AlH2Cl on the mixed aluminum/rhodium-terminated RhAl (110) surface / rev-vdW-DF2 (remark: this method missed its lab check on binding energies) / harmonic free energy of adsorption at 10 Pa (200 °C): -1.96 eV / harmonic free energy of adsorption at 10 Pa (300 °C): -1.72 eV / harmonic free energy of adsorption at 10 Pa (400 °C): -1.49 eV
uncovered amorphous HfO2 surface, ligand transfer O* + TiF4 → O-TiF3* + F*, which hands F to a top Hf atom (originally bonded to 5 O), cell area 1.19 nm² / r²SCAN+rVV10 (remark: a ligand has nearly transferred in the adsorbed state; one patch of a glass that a learned potential made) / zero-point correction to the activation barrier (from the adsorbed state): -0.01 eV / zero-point correction to the adsorption energy before reaction: 0.05 eV
amorphous In-Ga-Zn oxide (In:Ga:Zn = 2:1:2), Ga atom (bonded to 4 O; 2.49 Å from the defect) at interstitial H (charge -1; as a hydroxyl; nearest metals Zn at 2.4 Å, Ga at 2.5 Å, Ga at 2.6 Å, In at 2.8 Å and Ga at 2.8 Å) / LAK on r²SCAN geometries (remark: such values missed their lab check; a learned potential made the glass; the structure isn't a minimum in HSE06; it may ionize in a larger cell; metals trap two of the electrons, and in HSE06 such forms are almost never as stable as charge +1; includes a lasting rearrangement of the glass) / quadrupole coupling C_Q of ⁷¹Ga: -12.6 MHz
orthorhombic La3 Pt4 Zn4 (Immm), r²SCAN geometry, a < b < c setting / LAK / product ρλ of resistivity and mean free path (constant mean free path, along a): 13.3 ×10⁻¹⁶ Ω m² / product ρλ of resistivity and mean free path (constant mean free path, along b): 18.8 ×10⁻¹⁶ Ω m² / product ρλ of resistivity and mean free path (constant mean free path, along c): 28.0 ×10⁻¹⁶ Ω m² / product ρλ of resistivity and mean free path (constant mean free path, from the conductivity's mean over directions): 18.3 ×10⁻¹⁶ Ω m²
gas-phase oxidative addition NbCp(CO)3 + H2 → NbH2Cp(CO)3 / transition-state theory with Eckart tunneling on PBE0-D3(BJ)//ωB97X-D3(BJ) (remark: the same calculation in ωB97M-V missed its lab check on rates; in ωB97M-V at 300 °C it's limited by collisions, so only an upper bound; overstated, as the saddle lies below the reactants; may be far slower at low pressure) / log10 of the rate constant in cm³ molecule⁻¹ s⁻¹ (100 °C, high-pressure limit): -8.8 / log10 of the rate constant in cm³ molecule⁻¹ s⁻¹ (200 °C, high-pressure limit): -8.8 / log10 of the rate constant in cm³ molecule⁻¹ s⁻¹ (300 °C, high-pressure limit): -8.7 / log10 of the rate constant in cm³ molecule⁻¹ s⁻¹ (400 °C, high-pressure limit): -8.7
wurtzite ZnO (P63mc), Ge on Zn's site / HSE / distance from the Ge atom to its nearest neighbour, O (charge +2): 1.77 Å / displacement of the Ge atom from the lattice site (charge +2): 0.01 Å
gas-phase dissociative electron attachment e⁻ + AlCl2(OEt) → AlCl2 + OEt⁻ / CCSD(T)//ωB97X-D3(BJ) (remark: not checked against measurements) / thermochemical threshold energy at 0 K: 3.28 eV
metallic rhodium, zinc–vacancy pair (Zn_{Rh}–V_{Rh}), lowest-energy structure on the migration pathway / r²SCAN (remark: a rival form or path lies close; the same calculation in PBEsol missed its lab check) / relaxation volume: -4.8 Å³
Si4O5N2 on Si(001), O atom (bonded to 2 Si at 1.62 to 1.64 Å with an angle of 123°; 0.4 Å from the defect's centre; 1.4 Å into the amorphous Si4O5N2 from the interface) at an N vacancy (charge 0; spin moment 1 μB; 1.0 Å into the amorphous Si4O5N2 from the interface) in a stack / PBEsol ΔSCF on HSE06 geometries (remark: atoms' shifts narrowly missed their lab check; one small model of the interface; atoms move off their sites) / initial-state part of the O 1s shift (relative to the mean line inside the amorphous Si4O5N2 without the defect): 0.12 eV / final-state (screening) part of the O 1s shift (relative to the mean line inside the amorphous Si4O5N2 without the defect): -0.45 eV
interstitial H near the interface of SiO2 on Si0.5Ge0.5(001) strained to Si, 1.8 Å into the amorphous SiO2 from interface 1, bonded to 1 Si at charge +1, bonded to 1 Si at charge -1 / HISS (remark: one site in one model; shallow levels aren't counted) / stable charge with the Fermi level at the VBM of Si0.5Ge0.5: 0.00 e / stable charge with the Fermi level at the CBM of Si0.5Ge0.5: -1 e
a-InGaZnO4 (low density, 5.24 g/cc), Ga atom (bonded to 4 O; 2.02 Å from the defect) at an O vacancy (charge +2; the missing O was bonded to 2 Ga and 1 Zn; nearest metals Ga at 1.8 Å, Ga at 2.0 Å, Zn at 2.3 Å, Zn at 3.0 Å and Zn at 3.7 Å) / LAK on r²SCAN geometries (remark: such values missed their lab check; a learned potential made the glass; includes a lasting rearrangement of the glass) / quadrupole coupling C_Q of ⁷¹Ga: 23.1 MHz
gaseous Ni(iPr-amd), name: (N,N'-diisopropylacetamidinato)nickel / B2GP-PLYP-D3(BJ)//ωB97X-D3(BJ) (remark: not checked against measurements) / vertical ionization energy: 6.50 eV / adiabatic ionization energy: 6.32 eV / vertical electron affinity: 0.23 eV
otherwise H-covered Si(001)-2×1, with its top layer of Ge, band of the scissor of BH2 bonded to two Ge (one mode per cell) at the reacting site after the step B2H6(g) → BH3* + BH3(g) (at the two atoms of one dimer (bare Ge and bare Ge)), 2.4 nm² cell / GGA-PBEsol (remark: not checked against measurements; the product may have lower forms) / infrared intensity (per cell, field normal to the surface): 15 km/mol
gaseous FeI2(CO)3, name: tricarbonyldiiodoiron / PBE0-D3(BJ)//ωB97X-D3(BJ) (remark: not checked against measurements; a ground state's spin is unsure; lacks the spin-orbit correction) / adiabatic ionization energy (the cation is rearranged): 8.62 eV
wurtzite GaN (P63mc), Ge on Ga's site next to a vacancy of N, charge 0, atom: Ge with 3 N at 1.98 Å, part of the defect / HSE06 ΔSCF on r²SCAN geometries (remark: such values missed their lab check) / core-level Ge 2p binding-energy shift (relative to Ge on Ga's site at charge +1): -2.03 eV
O-site Cl in amorphous Ga-Zn mixed oxide ([Ga]:[Zn] = 1:5), O site, original bond lengths 1.82 Å (Ga) and 1.94, 2.07, 2.11 Å (Zn) / r²SCAN (remark: a learned potential made the glass; not checked against measurements; one site in one model; the ion has left its site, so it's more like an interstitial near a neutral vacancy) / transition level below conduction band (+1/-1): -0.19 eV
cubic boron monoarsenide (F-43m), arsenic-on-boron antisite complexed with hydrogen at an interstitial site (As_{B}–H_{i}), ground-state configuration in each charge state / HSE (remark: not checked against measurements) / transition level above the valence band top at a hydrostatic volume change of -1.5% (+1/0): 1.548 eV / transition level above the valence band top at a hydrostatic volume change of +1.5% (+1/0): 1.563 eV / transition level above the valence band top at -2% biaxial strain in the (001) plane in the most favourable orientation (+1/0): 1.402 eV / transition level above the valence band top at +2% biaxial strain in the (001) plane in the most favourable orientation (+1/0): 1.350 eV / transition level above the valence band top at -1% strain under uniaxial stress along [110] in the most favourable orientation (+1/0): 1.477 eV / transition level above the valence band top at +1% strain under uniaxial stress along [110] in the most favourable orientation (+1/0): 1.507 eV
bare AlN(10-10), Al atom (in CH3AlCl; bonded to C and Cl, and to 2 N and Al of the surface) of reacted AlMe2Cl (split into CH3AlCl (on Al and N) and CH3 (on Al)), coverage 1.08 per nm² / r²SCAN ΔSCF on r²SCAN+rVV10 geometries (remark: not checked against measurements; other products may be lower) / core-level Al 2p3/2 binding-energy shift (relative to Al bonded to 2 C and Cl in gaseous AlMe2Cl): -1.59 eV / initial-state part of the Al 2p3/2 shift (relative to Al bonded to 2 C and Cl in gaseous AlMe2Cl): 0.07 eV / final-state (screening) part of the Al 2p3/2 shift (relative to Al bonded to 2 C and Cl in gaseous AlMe2Cl): -1.66 eV
gas-phase dissociative ionization e⁻ + CH2FCH=CH2 → C2H3⁺ + CH2F + 2 e⁻, parent molecule: 3-fluoropropene / PBE0-D3(BJ)//ωB97X-D3(BJ) / thermochemical threshold energy at 0 K: 12.92 eV
the reaction CH3C(CH3)O* → CH3CCH3* + O* on Si-terminated C49-TiSi2(021) (axes a < c < b) / RPBE//rev-vdW-DF2 (remark: the surface itself rearranges) / activation barrier from the adsorbed reactant: 0.44 eV
tetragonal (P42/nmc) Hf0.5Zr0.5O2 with Ce on 6.25% of the cation sites, clamped to the polar phase's (111) plane at +1% biaxial strain, in its own lowest orientation, one quasi-random Hf15Zr15Ce2O64 cell / HSE06 on r²SCAN+rVV10 geometries (remark: the same calculation in r2SCAN+rVV10 missed its lab check) / energy relative to the polar Pca21 film: 41.7 meV per formula unit
the reaction AlFI2* → AlFI* + I* on Al/Co-terminated CoAl(110) / harmonic transition-state theory on rev-vdW-DF2 (remark: this method missed its lab check on barriers) / log10 of the reaction probability per collision from the gas (300 °C): 0.0
gas-phase dissociative electron attachment e⁻ + Ta(NtBu) → Ta + NtBu⁻ / ωB97M-V//ωB97X-D3(BJ) (remark: not checked against measurements; unsure, as CCSD(T) disagrees; an atom's spin-orbit lowering may be too small) / thermochemical threshold energy at 0 K: 5.23 eV
first intermediate of the wet-etch step in which aqueous H3PO4 breaks the Si-N bond of the silicon nitride cluster Si(NHSiH3)(NH2)2-NH2, 3 further explicit waters, etchant at 1 mol/L, associative path; at this point: adduct / B3LYP-D4/C-PCM / Si-N distance (bond to the leaving group): 1.980 Å / Si-O distance (new bond): 1.883 Å / angle between the new bond and the bond to the leaving group: 177 degrees
beta-trisilicon tetranitride, magnesium at the silicon position complexed with a silicon-on-nitrogen antisite (Mg_{Si}–Si_{N}), charge -2, C1 but nearly Cs symmetry, local vibrational mode: the 4th highest of 4 found about its light atoms, mostly of atoms other than the defect's Mg, in a phonon gap / r²SCAN (remark: further local modes may be missing) / share of the mode's kinetic energy (on an N 1.94 Å from the defect's Mg, the higher in share of 2 such): 0.24 / share of the mode's kinetic energy (on a nearby Si, the highest in share of 3 such): 0.07 / share of the mode's kinetic energy (on an N 2.28 Å from the defect's Mg): 0.07 / share of the mode's kinetic energy (on a nearby Si, the 2nd highest in share of 3 such): 0.07 / share of the mode's kinetic energy (on an N 1.94 Å from the defect's Mg, the lower in share of 2 such): 0.06 / share of the mode's kinetic energy (on the defect's Mg): 0.02
polar o-Hf0.5Zr0.5O2 with 3.12% of the cations replaced by Ca and 1.56% of the O sites left vacant as compensation, ε_biax = 0%, (111) film, one Zr16Hf15CaO63 SQS, monodomain, axes: 1 long, 3 along P (P = 0 in fluorite) / r²SCAN (remark: not checked against measurements) / elastic constant C44: 86 GPa / elastic constant C55: 80 GPa / elastic constant C66: 116 GPa
Ruddlesden-Popper Sr3Ti2O7 with 4 Ca for Sr in 2 formula units, lowest arrangement found, stress-free, space group Cmc21, the ideal Ruddlesden-Popper cell's axes a ≤ b, single domain at 0 K and fixed strain / GGA-PBEsol (remark: the same calculation in r2SCAN+rVV10 missed its lab check; the field probably drives it into or near another form; the cell is polar, so this may be a frozen ferroelectric's response) / permittivity between fields of ±1 MV/cm (along b): 96.0 / polarization induced by 1 MV/cm (along b, in the stiffer sense): 5.83 μC/cm² / energy density stored at 1 MV/cm (along b, in the stiffer sense): 2.72 J/cm³ / polarization induced by 1 MV/cm (along b, in the softer sense): 10.99 μC/cm² / energy density stored at 1 MV/cm (along b, in the softer sense): 6.37 J/cm³
gas-phase DEA reaction ZnHI + e⁻ → ZnI⁻ + H / B2GP-PLYP-D3(BJ)//ωB97X-D3(BJ) (remark: not checked against measurements) / thermochemical threshold energy at 0 K: 0.86 eV
amorphous mixed oxide of indium, gallium and zinc in the atomic proportions 3:1:1, O atom (bonded to 2 In, 1 Ga and 1 Zn; 2.73 Å from the defect) at an O vacancy (charge +2; the missing O was bonded to 1 In and 2 Ga; nearest metals Ga at 2.0 Å, In at 2.1 Å, Ga at 2.3 Å, Zn at 2.7 Å and In at 3.4 Å) / r²SCAN (remark: such values missed their lab check; a learned potential made the glass) / quadrupole coupling C_Q of ¹⁷O: -3.61 MHz / field-gradient asymmetry η: 0.67
hexagonal Lu5 Si3 (P63/mcm), relaxed using the r2SCAN functional / LAK + Boltzmann transport with a constant mean free path (remark: the same calculation in r2SCAN missed its lab check) / ordinary weak-field Hall coefficient at 295 K (negative if electron-like) (field along a): -5.34 ×10⁻¹⁰ m³/C / ordinary weak-field Hall coefficient at 295 K (negative if electron-like) (field along c): -23.0 ×10⁻¹⁰ m³/C / ordinary weak-field Hall coefficient at 295 K (negative if electron-like) (averaged over directions): -11.2 ×10⁻¹⁰ m³/C
perovskite LaAlO3, stress-free, space group Imma, pseudocubic axes a ≤ b ≤ c / DFT-LDA (remark: this method missed its lab check) / lattice constant a: 3.740 Å / lattice constant b: 3.753 Å / lattice constant c: 3.753 Å / volume per formula unit: 52.67 Å³
clean (110) surface of tungsten, tetraisopropoxohafnium adsorbed on a full inhibitor layer of aniline (bound by aniline → C6H6N* + ½ H2; 2.0 per nm²), less one molecule per cell,, supercell area of 1.48 nm² / r²SCAN+rVV10 / shortest distance from the molecule's O to the surface's W: 2.14 Å / shortest distance from the molecule's Hf to the surface's W: 2.76 Å / height of the precursor's Hf above the undisturbed layer's top heavy atom: 0.1 Å / net Bader charge of the adsorbed molecule: -0.66 e